Formula & Symmetry & experimental value & Method & r2SCAN band gap with spin-orbit coupling [eV] \\
\hline
CaPtO3 & R-3 & - & r2SCAN + spin-orbit coupling & 2.06 \\
TlOF & No. 62 & - & r2SCAN + spin-orbit coupling & 0.83 \\
TlHgBr$_{2}$F & No. 11 & - & r2SCAN + spin-orbit coupling & 2.39 \\
CuIrS$_{2}$ & No. 11 & - & r2SCAN + spin-orbit coupling & 1.13 \\
Rb3NaV2O7 & C2/m & - & r2SCAN + spin-orbit coupling & 3.85 \\
W2MoSe2S4 & P3m1 & - & r2SCAN + spin-orbit coupling & 0.52 \\
Cu$_{5}$PSe$_{4}$Cl$_{2}$ & No. 38 & - & r2SCAN + spin-orbit coupling & 0.92 \\
Fr$_{4}$PoSe & No. 123 & - & r2SCAN + spin-orbit coupling & 1.14 \\
Ag$_{3}$(NO$_{3}$)$_{2}$(SCN) & No. 2 & - & r2SCAN + spin-orbit coupling & 2.28 \\
C$_{15}$H$_{14}$FNO$_{2}$ & No. 5 & - & r2SCAN + spin-orbit coupling & 2.74 \\
LaCu$_{3}$Rh$_{4}$O$_{12}$ & No. 204 & - & r2SCAN + spin-orbit coupling & 0.00 \\
Zr2Ir2BiAs & Pm & - & r2SCAN + spin-orbit coupling & 0.31 \\
HgAlSeBr & No. 156 & - & r2SCAN + spin-orbit coupling & 2.08 \\
Rb(H$_{2}$SeO$_{3}$)(HSeO$_{3}$) & No. 19 & optical gap = 4.84 eV (single crystal, 293 K, optical absorption edge) & r2SCAN + spin-orbit coupling & 4.62 \\
BaGa2GeSe6 & P1 & BaGa2GeSe6 (R3): band gap = 2.81 eV & r2SCAN + spin-orbit coupling & 2.19 \\
WTe$_{3}$O$_{12}$ & No. 3 & - & r2SCAN + spin-orbit coupling & 2.48 \\
C$_{12}$H$_{12}$N$_{2}$O$_{2}$ & No. 14 & - & r2SCAN + spin-orbit coupling & 3.61 \\
Cs$_{2}$NaLuAs$_{2}$ & No. 72 & - & r2SCAN + spin-orbit coupling & 1.64 \\
AgGaS2 & Pmn21 & AgGaS2 (phase not stated): band gap = 2.7 eV (direct) & r2SCAN + spin-orbit coupling & 0.15 \\
Fr$_{3}$RbTe$_{2}$ & No. 115 & - & r2SCAN + spin-orbit coupling & 1.72 \\
Tl$_{2}$PdF$_{6}$ & No. 164 & - & r2SCAN + spin-orbit coupling & 2.04 \\
Pb$_{2}$AcPaS$_{6}$ & No. 146 & - & r2SCAN + spin-orbit coupling & 1.59 \\
C$_{7}$H$_{2}$BrCl$_{2}$N & No. 14 & - & r2SCAN + spin-orbit coupling & 3.49 \\
YBr$_{2}$F & No. 194 & - & r2SCAN + spin-orbit coupling & 4.12 \\
monoclinic Cs2CeAg2S4 & C2/m & - & r2SCAN + spin-orbit coupling & 0.44 \\
RbLaSeS & No. 160 & - & r2SCAN + spin-orbit coupling & 2.63 \\
BaMgBiH & P3m1 & - & r2SCAN + spin-orbit coupling & 1.42 \\
La$_{2}$OS$_{2}$ & No. 36 & - & r2SCAN + spin-orbit coupling & 2.47 \\
La$_{6}$MoO$_{12}$ & No. 148 & - & r2SCAN + spin-orbit coupling & 2.75 \\
AuRhS$_{2}$ & No. 15 & - & r2SCAN + spin-orbit coupling & 0.38 \\
La$_{5}$InS$_{8}$ & No. 82 & - & r2SCAN + spin-orbit coupling & 1.05 \\
KNaHgS2 & Cmme & - & r2SCAN + spin-orbit coupling & 2.48 \\